Calculated properties

1. Cs₃BrI₂ in Cmmm, No. 65: DFT (PBEsol) a-axis length 6.296 Å, unit-cell parameter b 18.72 Å, lattice constant c 4.431 Å, density ρ 4.657 g/cm^3, ⟨d_NN⟩ 3.779 Å, shortest interatomic distance 3.723 Å
2. stannite Cu₂MnSnS₄, Cu-site Pd, 25% Pd: DFT (PBEsol) a-axis length 5.435 Å, lattice constant c 10.67 Å, average distance from the dopant site to its 4 nearest neighbors 2.358 Å, atomic volume change ΔΩ/Ω_0 0.466 %
3. GeSi₂N₄ in Cc, No. 9, Ge-site Sb, 1 in 4: DFT (PBE) a-axis length 6.606 Å, unit-cell parameter b 9.578 Å, lattice constant c 5.754 Å, average distance from the dopant site to its 4 nearest neighbors 2.082 Å, atomic volume change ΔΩ/Ω_0 3.697 %
4. La3Si3Sb in P-6m2: DFT-LDA a-axis length 4.622 Å, lattice constant c 9.901 Å
5. Ti₃Nb₃Al₂C₄ in P3̄m1, No. 164, Nb-site Sc (3-fold site), 11.1% Sc: DFT (PBE) a-axis length 3.121 Å, lattice constant c 18.88 Å, average distance from the dopant site to its 3 nearest neighbors 2.220 Å, atomic volume change ΔΩ/Ω_0 0.922 %
6. InGaPAs in R3m, No. 160: r2SCAN meta-GGA a-axis length 4.088 Å, lattice constant c 40.24 Å
7. rock-salt LaP: DFT (PBE) a-axis length 6.049 Å, density ρ 5.098 g/cm^3, ⟨d_NN⟩ 3.025 Å, shortest interatomic distance 3.025 Å [expt.: a = 6.02 Å (cubic), density = 5.18 g/cm³ (cubic)]
8. Zn₂SSe in P4̄m2, No. 115, Zn-site Al, under +0.5% of biaxial strain in the (001) plane, 12.5% Al: DFT (PBE) a-axis length 3.974 Å, lattice constant c 5.651 Å, average distance from the dopant site to its 4 nearest neighbors 2.405 Å, atomic volume change ΔΩ/Ω_0 1.702 %